Simulation summary

At the PBEsol level, TiPdSi2 (Pmn21) (+0.5% uniaxial strain along [001]) shows a longest Si–X distance (X = first-shell neighbor) of 3.228 Å and a mean transverse strain ε_trans of -0.152 %. At the PBE level, Si3Ge3N8 (Pm) (-2.4% biaxial strain in the (001) plane) shows a longest Si–X distance (X = first-shell neighbor) of 1.757 Å and a strain perpendicular to the (001) plane of 1.758 %. According to PBE, Ni2GeSi (Pmn21) (-1.5% uniaxial strain along [100]) has a longest Si–X distance (X = first-shell neighbor) of 2.438 Å and a mean transverse strain ε_trans of 0.683 %. According to PBE, potassium barium silicide (K₂BaSi₄) (Ima2) (uniaxial [010] strain of +0.8%) has a longest Si–X distance (X = first-shell neighbor) of 2.468 Å and a mean transverse strain ε_trans of -0.272 %. According to PBE, PdCoSi2 (P21/m) (+1.5% uniaxial strain along [100]) has a longest Si–X distance (X = first-shell neighbor) of 2.593 Å and a mean transverse strain ε_trans of -0.604 %. At the r2SCAN level, titanium tantalum vanadium silicide (TiTaVSi₆) (P2) (biaxially strained by +2% in the (100) plane) shows a longest Si–X distance (X = first-shell neighbor) of 3.295 Å and a strain perpendicular to the (100) plane of -0.572 %. According to PBE, TiGeSi (P2) (at 12 GPa) has a longest Si–X distance (X = first-shell neighbor) of 3.206 Å and a change in cell volume of -7.763 %. At the PBE level, Si2GeSn (Pm) (+1.5% biaxial strain in the (010) plane) shows a longest Si–X distance (X = first-shell neighbor) of 2.684 Å and a strain perpendicular to the (010) plane of -0.695 %. According to r2SCAN, Si₂GeO₆ (C222) (at 5 GPa) has a longest Si–X distance (X = first-shell neighbor) of 1.601 Å and a change in cell volume of -3.784 %. According to LDA, palladium nickel silicide (PdNiSi₂) (Pmn2₁) (uniaxial [001] strain of +3%) has a longest Si–X distance (X = first-shell neighbor) of 2.671 Å and a mean transverse strain ε_trans of -1.049 %. According to PBE, ordered Sn₀.₅Si₀.₅O₂ (C2) (biaxially strained by +1.5% in the (100) plane) has a longest Si–X distance (X = first-shell neighbor) of 1.642 Å and a strain perpendicular to the (100) plane of -0.286 %. At the r2SCAN level, vanadium platinum silicide (VPt₂Si₃) (Pmc2₁) (biaxially strained by -1.2% in the (001) plane) shows a longest Si–X distance (X = first-shell neighbor) of 2.914 Å and a strain perpendicular to the (001) plane of 0.791 %. According to PBE, GeSiN2O (P21) (-1.5% biaxial strain in the (100) plane) has a longest Si–X distance (X = first-shell neighbor) of 1.741 Å and a strain perpendicular to the (100) plane of 0.865 %. According to PBEsol, ZnSiO₃ (Ibam) (biaxially strained by -1% in the (100) plane) has a longest Si–X distance (X = first-shell neighbor) of 1.631 Å and a strain perpendicular to the (100) plane of -0.191 %. At the r2SCAN level, TiZr2Ta5Si4 (Cmm2) (-2% uniaxial strain along [010]) shows a longest Si–X distance (X = first-shell neighbor) of 2.685 Å and a mean transverse strain ε_trans of 0.501 %. At the r2SCAN level, Ta2NbSi6 (C222) (-1% biaxial strain in the (001) plane) shows a longest Si–X distance (X = first-shell neighbor) of 2.810 Å and a strain perpendicular to the (001) plane of 0.354 %. According to r2SCAN, tin silicide (Sn₅Si₇) (Cm) (biaxially strained by -1% in the (001) plane) has a longest Si–X distance (X = first-shell neighbor) of 2.621 Å and a strain perpendicular to the (001) plane of 0.553 %. At the PBE level, ordered NiSi₀.₇₅Ge₀.₂₅ (Pm) (biaxially strained by -2.25% in the (010) plane) shows a longest Si–X distance (X = first-shell neighbor) of 2.756 Å and a strain perpendicular to the (010) plane of 3.010 %. At the LDA level, tantalum vanadium silicide (TaVSi₄) (P2) (biaxially strained by +1% in the (001) plane) shows a longest Si–X distance (X = first-shell neighbor) of 3.215 Å and a strain perpendicular to the (001) plane of -0.444 %. At the LDA level, protoenstatite (MgSiO₃) (biaxially strained by -1.2% in the (001) plane) shows a longest Si–X distance (X = first-shell neighbor) of 1.668 Å and a strain perpendicular to the (001) plane of 0.780 %. According to PBEsol, Ti4Si3Ge (P2/m) (at 15 GPa) has a longest Si–X distance (X = first-shell neighbor) of 2.763 Å and a change in cell volume of -9.192 %. According to PBEsol, ordered Si₀.₅Ge₀.₅ (Imm2) (biaxially strained by -0.5% in the (001) plane) has a longest Si–X distance (X = first-shell neighbor) of 2.421 Å and a strain perpendicular to the (001) plane of 0.362 %. According to PBEsol, CoNiGeSi (P21) (-3% biaxial strain in the (010) plane) (remark: doubtful) has a longest Si–X distance (X = first-shell neighbor) of 2.841 Å. At the PBEsol level, Pt3NiGe2Si2 (Pm) (+2.4% uniaxial strain along [001]) shows a longest Si–X distance (X = first-shell neighbor) of 2.830 Å and a mean transverse strain ε_trans of -0.781 %.